Calculated properties

BMe3 adsorbed on bare Co(0001), molecularly adsorbed at 1.19 per nm² by rev-vdW-DF2 → closest bonding distance of adsorbate H to surface Co 1.84 angstrom